* HfS2 [P-3m1], 1T polytype, in tension along [2-1-10], other stresses relaxed: rev-vdW-DF2 (remark: past the first instability in r2SCAN+rVV10) Cauchy stress at 15% tensile strain 14.2 GPa, Cauchy stress at 17.5% tensile strain 15.8 GPa, Cauchy stress at 20% tensile strain 17.1 GPa, Cauchy stress at 22.5% tensile strain 18.1 GPa, Cauchy stress at 23.8% tensile strain 18.2 GPa, Cauchy stress at 24.4% tensile strain 18.2 GPa
* SiMe3(NMe2) adsorbed on diamond(111), with one H on each top C atom, molecularly adsorbed at 1.14 per nm²: r2SCAN+rVV10 (remark: not checked against measurements) E_slab+ads − E_slab − E_ads,free -0.51 eV
* zinc-blende GaP, Si_P, charge 0, spin 1/2, about Cs symmetry, nucleus: P with 4 Ga at 2.35 to 2.38 Å, 3.84 Å from the atom with the most spin: HSE06 (remark: probably depends on the cell's size; sensitive to the k-mesh; the isotropic part lacks core polarization) isotropic component of the phosphorus-31 hyperfine tensor 12.4 MHz, dipolar ³¹P hyperfine coupling T (A∥ = A_iso + 2T) 11.8 MHz
* TiN(111) with a mixed O/OH termination (O:OH = 2:1) filling all sites of the next N layer, N atom (in C8H27HfN4; bonded to 2 C and Hf) of reacted Hf(NMe2)4 (turned into C8H27HfN4 (with H3 from the slab, on O)), adsorption density 0.62 nm⁻²: r2SCAN ΔSCF on r2SCAN+rVV10 geometries (remark: its lab check passed, but had no case like this; an idealized termination; other products may be lower) N 1s BE shift from the substrate line (initial-state part only) 0.69 eV
* gas-phase dissociative ionization e⁻ + Si(OMe)3(dmae) → Si(OMe)3⁺ + dmae + 2 e⁻, dmae: 2-dimethylaminoethoxo: PBE0-D3(BJ)//ωB97X-D3(BJ) (remark: not checked against measurements) thermodynamic threshold (T = 0 K) 11.13 eV
* anatase TiO₂(001) after fluorination to 4.7 terminal F per nm², etch step *TiF + *O + HF(g) + HF(g) → *TiF-F + *O-H + HF(g) (HF splitting its H-F bond over TiF and O, with a second HF as the proton's relay), simulation cell with a 1.28 nm² cross-section parallel to the surface: r2SCAN+rVV10 d_Ti-F (new bond, product) 1.77 Å, d_O-H (new bond, product) 0.97 Å
* single Cl atom adsorbed on monolayer 1T-PtSe₂: transition-state theory on HSE06//r2SCAN+rVV10 with r2SCAN+rVV10's prefactor (remark: the same calculation in r2SCAN+rVV10 missed its lab check on barriers) jump rate per path along the easiest diffusion direction at 25 °C 82000 s⁻¹, jump rate per path along the easiest diffusion direction at 100 °C 2.6e+06 s⁻¹, jump rate per path along the easiest diffusion direction at 250 °C 1.3e+08 s⁻¹, jump rate per path along the easiest diffusion direction at 400 °C 1.2e+09 s⁻¹
* S on Si's site with added H near the interface of pseudomorphic Si0.75Ge0.25 on Si(001), d_int = 3.3 Å (in Si₀.₇₅Ge₀.₂₅, from interface #1): TASK (remark: one site in one model; shallow levels aren't counted) equilibrium trap charge state with the Fermi level at Ev of Si₀.₇₅Ge₀.₂₅ 1 e, most stable defect charge when the Fermi energy is at the bottom of the Si₀.₇₅Ge₀.₂₅ conduction band 0.00 e
* interfacial In dangling bond backed by two P and one O, with F added, in Al₂O₃ on In-terminated InP(001), 0.4 Å deep in InP, from interface 1 at its cation-terminated top (001) face bordering Al₂O₃: HSE06 (remark: one site in one model; the passivant also bonds to other atoms) net magnetic moment (spin only) in charge state 0 0.00 μ_B, closest-neighbor bond length of the F atom, to In, charge state 0 2.182 Å, intrinsic atomic orbital (IAO) partial charge of F in charge state 0 -0.56 e
* amorphous In-Ga oxide (In:Ga = 2:1), 11 non-hydroxyl O atoms (those within 4 Å of the defect) at interstitial H (charge +1; as a hydroxyl; nearest metals Ga at 2.4 Å, In at 2.6 Å, Ga at 2.8 Å, Ga at 2.9 Å and In at 3.0 Å): r2SCAN (remark: not checked against measurements; a learned potential made the glass; without the cell's charged background, about 0.2 eV higher per unit of positive charge) average O 1s XPS binding-energy shift (initial-state approximation, referenced to the same atoms without the defect) 0.16 eV
* IrSi [Pnma], Mn_Si, element-rich limits at μi = μi(pure element) or where a vacancy formation energy reaches zero, other compounds neglected: r2SCAN (remark: not checked against measurements) heat of solution of bulk manganese at the Ir-rich limit 0.35 eV, heat of solution of bulk manganese at the Si-rich limit 1.81 eV
* the aqueous cleavage of the Ti-O bond of Ti(OH)3-OTi(OH)3 (a cluster model of TiO2) by water, 3 further explicit waters, in pure water, hydrolysis: ωB97M-V/SMD//B3LYP-D4 (remark: this method missed its lab check; the change with temperature is unreliable; the metal has fewer neighbors than in many solids, so may react far more easily than its film; the metal may hold too few waters; ωB97M-V's barriers on metals are below measured ones; forms with a further bridge, which can be much lower, were left out) activation free energy at 80 °C (largest rise from the reactants or any earlier minimum) 49.9 kJ/mol, lg(k/s⁻¹) per bond from Eyring theory in pure H2O at 80 °C 5.5, lg(k/s⁻¹) per bond from Eyring theory in pure H2O at 160 °C 4.8
* scandium-doped Hf₀.₅Zr₀.₅O₂ in the polar Pca2_1 phase, Sc on 12.5% of cation sites with compensating V_O on 3.12% of O sites, film constrained in plane to the (001) net of the polar phase, biaxially strained by +2%, own lowest-energy orientation, alloy modeled by one Hf₁₄Zr₁₄Sc₄O₆₂ SQS: HSE06 on r2SCAN+rVV10 geometries (remark: not checked against measurements) offset of the highest occupied level from that of the polar Pca2_1 film, aligned at the anions -0.01 eV, conduction band minimum relative to that of the polar Pca21 film (aligned at the anions) 0.00 eV
* Zn₂SnO₄ (P₄₁₂₂):W_Sn 25%, 3.1×10²¹ cm⁻³, neutral dopants in a periodic supercell, undoped r2SCAN lattice parameters: r2SCAN (remark: not checked against measurements) average linear lattice strain if the cell were allowed to relax -0.055 %, c-axis strain εc for an unconstrained cell 0.382 %, relative linear expansion perpendicular to c expected on cell optimization -0.273 %, (Δa/a)/N_dopant -0.18 Å^3, calculated band gap change due to dopant-induced lattice strain alone -0.007 eV
* amorphous In-Zn-O with In:Zn = 2:1, O atom (of a hydroxyl; neighbours Zn at 1.96 Å (which has 4 O), In at 2.18 Å (6 O); H at 0.979 Å; 0.98 Å from the defect) at interstitial H (charge +1; as a hydroxyl; nearest metals Zn at 2.4 Å, Zn at 2.5 Å, In at 2.6 Å, Zn at 2.6 Å and Zn at 3.0 Å): LAK ΔSCF on r2SCAN geometries (remark: a learned potential made the glass; without the cell's charged background, about 0.2 eV higher per unit of positive charge) oxygen 1s core-level binding energy minus its mean value in the film without defects 1.64 eV
* clean Re(0001), reaction N2H4 → NHNH2* + H* (dissociative adsorption), cell cross-section 1.05 nm² parallel to the surface: RPBE//r2SCAN+rVV10 (remark: r2SCAN+rVV10 missed its lab check on barriers) forward reaction barrier from the adsorbed state 0.86 eV, transition-state energy relative to the separated reactants 0.16 eV, reverse reaction barrier 1.76 eV
* amorphous In-Zn oxide (In:Zn = 1:3), Zn atom (bonded to 4 O; 3.72 Å from the defect) at an O vacancy holding one H (charge -1; as H on metal; the missing O was bonded to 2 In and 1 Zn; nearest metals Zn at 1.9 Å, In at 2.1 Å, In at 2.2 Å, Zn at 2.6 Å and Zn at 2.9 Å): LAK on r2SCAN geometries (remark: such values missed their lab check; a learned potential made the glass; it may ionize in a larger cell; metals trap two of the electrons, and in HSE06 such forms are almost never as stable as charge +1) QCC C_Q for Zn-67 19.1 MHz
* V_O defect in the interface region of a-HfO₂ on a-In₂O₃, site with 3 Hf and 1 In neighbors in amorphous HfO₂, 1.0 Å away from interface 1: HSE06 (remark: one site in one model; one charge is only metastable; not converged with the cell's size; this method missed its lab check; includes rebonding) energy of the vertical 0 → +1 charge transition level measured from the valence band edge of amorphous In₂O₃ 1.12 eV, structural relaxation energy after vertical charging, q = 0 to q = +1 1.77 eV, mass-weighted distortion ΔQ (+1/0) 17.9 amu^½ Å
* m-HfO₂, Al_Hf–Zr_Hf complex, charge 0, spin 1/2, about C1 symmetry, nucleus: O with 3 Hf at 2.04 to 2.17 Å, 2.74 Å from the atom with the most spin: HSE06 (remark: a lower, rearranged state exists) p-orbital spin population in the atom's PAW sphere 0.036 electrons
* elementary step Si₃H₈* → SiH₃SiH₂SiH₂* + H* on NiSi(111) (Ni/Si termination) precovered with 1.9 cyclopentadienyl (Cp) per nm², 1.54 nm² of surface per periodic cell: optB88-vdW//rev-vdW-DF2 (remark: not checked against measurements) ΔrE for separately adsorbed species -1.30 eV
* clean Ag(111), ordered monolayer of the amine C8H19N (R-NH2 → RNH2*, R = octyl), coverage 3.97 molecules nm⁻², 2 per surface cell: r2SCAN+rVV10 on rev-vdW-DF2 geometries (remark: not checked against measurements) substrate work function before coating 4.53 eV
* cubic Y₂O₃, F_O–Hᵢ complex, charge -1, spin 1/2, about C1 symmetry, nucleus: F with 4 Y at 2.35 to 2.46 Å and 1 H at 2.48 Å, part of the defect, 2.35 Å from the atom with the most spin: HSE06 (remark: in a test radical the isotropic part was over 25% off the all-electron value) ¹⁹F principal hyperfine coupling constant (smallest in magnitude) 6.50 MHz, middle-magnitude ¹⁹F HFC tensor principal component 9.15 MHz, principal value of A(¹⁹F) with the largest magnitude 12.8 MHz, core-polarisation correction to a_iso(¹⁹F) -0.96 MHz
* Si₀.₅Ge₀.₅(100)-(2×1) with the dangling bond of every dimer atom saturated by one H, F atom (in F3S; bonded to S; F-S 1.59 Å) of reacted SF4 (split into F3S (on Ge) and F (on Si)), adsorption density 0.82 nm⁻²: HSE06 ΔSCF on r2SCAN+rVV10 geometries (remark: not checked against measurements; one random arrangement of the alloy; other products may be lower; less sure, as electrons probably drifted into a level that the hole pulls down) F 1s chemical shift referenced to gas-phase SF₄, mean of 4 F bonded to S -2.90 eV
* cleavage by aqueous H₃PO₄ of the Ta–N bond in a TaO(OH)₂-NHTaO(OH)₂ cluster modeling the oxidized surface of tantalum nitride, microsolvated by 3 extra waters, 1 mol/L etchant, metal binds the entering ligand first: ωB97M-V/C-PCM//B3LYP-D4 (remark: this method missed its lab check; includes the metal's uptake of water; the metal may hold too few waters; forms with a further bridge, which can be much lower, were left out) Gibbs energy change ΔG for forming the prereaction complex from the separated reactants at 25 °C -127.4 kJ/mol, ΔG‡(TS1) vs. separated reactants (Ta–O formation, 25 °C) -130.3 kJ/mol, relative Gibbs energy of intermediate 1 (bond intact, new group other than H2O on the metal center, 25 °C, separated reactants = 0) -183.0 kJ/mol, ΔG_TS2 relative to the free reactants (Ta-O bond forming, T = 25 °C) -150.6 kJ/mol, relative Gibbs energy ΔG of INT2 (bond uncleaved, incoming non-water group bound to the metal, 25 °C, separated reactants as zero) -199.5 kJ/mol
* V2AlC [P63/mmc], Mn migration by the vacancy mechanism, on Al's site, paired with a vacancy of Al: PBEsol on r2SCAN geometries (remark: not checked against measurements) solute–vacancy binding enthalpy at 0 K (positive when the pair is bound) -0.06 eV
* clean Co(0001), O atom (bonded to 3 Co of the surface) of the adsorbed product of the step OMe* → O* + CH3* (earlier: OMe is adsorbed alone), adsorption density 1.19 nm⁻²: r2SCAN+rVV10 (remark: the product may have lower forms) shortest O–Co bond length to the surface 1.84 Å, longest O–Co(surf) bond length 1.93 Å, height z (z = 0 at the top heavy atom of the adsorbate-free surface) 1.2 Å
* amorphous SiO₂ bearing 4.1 silicon-bound CH₃ groups per square nanometer, O atom (bonded to H, and to Si of the surface) of intact adsorbed OH, adsorption density 0.69 nm⁻²: HSE06 ΔSCF on r2SCAN+rVV10 geometries (remark: its lab check passed, but had no case like this; one small patch, and a learned potential made the glass; at best metastable, as a reacted form is lower; a bond of the surface opens) O 1s core-level binding energy (CLBE, from the surface's pre-adsorption vacuum level, aligned to one measured peak) 537.37 eV, O 1s core-level shift with respect to the substrate line 0.09 eV
* amorphous oxide with a metal composition of In:Ga:Zn = 1:4:1, O atom (bonded to 1 In, 1 Ga and 1 Zn; 3.01 Å from the defect) at interstitial H (charge -1; as H on metal; nearest metals Zn at 1.7 Å, In at 1.8 Å, Ga at 2.8 Å, Ga at 2.9 Å and Ga at 3.4 Å): r2SCAN (remark: such values missed their lab check; a learned potential made the glass; usually not the lowest form at this charge) C_Q (e²qQ/h) of ¹⁷O 4.75 MHz, electric field gradient asymmetry parameter 0.63
* wet-etch step in which HF in water breaks the Ga-N bond of the GaN cluster model GaCl₂(H₂O)-NHGa(OH)₂(H₂O), microsolvated by 3 extra waters, 1 mol/L etchant, metal binds the entering ligand first: ωB97M-V/SMD//B3LYP-D4 (remark: this method missed its lab check; the change with temperature is unreliable; the metal has fewer neighbors than in many solids, so may react far more easily than its film; the metal may hold too few waters; ωB97M-V's barriers on metals are below measured ones; forms with a further bridge, which can be much lower, were left out) activation free energy at 80 °C (largest rise from the reactants or any earlier minimum) 57.8 kJ/mol, decadic logarithm of the Eyring–Polanyi rate per bond in s⁻¹ at 80 °C with etchant at 1 mol dm⁻³ 4.3
* distorted, bare (100) slab of cubic TaN, surface Ta atom (bonded to 4 N, and to Cl of the adsorbate; 0.1 Å above the adsorbate-free surface's top heavy atom) beside reacted SiCl2 (split into ClSi (on N and Ta) and Cl (on Ta)), adsorption density 0.65 nm⁻²: r2SCAN on r2SCAN+rVV10 geometries (remark: the thin slab distorts; the surface is metastable, as it has a lower form; includes a rearrangement of the slab; other products may be lower) net Bader charge of the tantalum atom in the ground state 2.12 e, final-state partial charge on Ta from Bader analysis, including the charge of the core hole 1.64 e
* wurtzite AlN with Zn on 4.17% of the cation sites and Ge on 4.17% of the cation sites, stress-free, one quasi-random Al44Zn2Ge2N48 cell, uniform polarization reversal through the layered hexagonal structure: HSE06 on r2SCAN+rVV10 geometries (remark: not checked against measurements) polarisation switching barrier 252.9 meV per formula unit
* gaseous MgH(NEt2), name: (diethylamido)hydridomagnesium: ωB97M-V//ωB97X-D3(BJ) cation relaxation energy (E_relaxed − E_neutral geometry) -0.24 eV